PBEsol run on GaAl₃P₂As₂ (Amm2, no. 38), ε_biax = -1.6% in the (010) plane finished: cell volume per atom = 21.1 Å3/atom
PBEsol run on Cu₃SbSe₄ (I-42m, no. 121), ε_biax = -1.5% in the (110) plane finished: electronic DOS in a window of about ±0.2 eV centered on the Fermi energy = 0.322 states/eV per atom, strain energy E_s = 3.190 meV per atom, mean in-plane stress σ_∥ (positive = tensile) = -1.441 GPa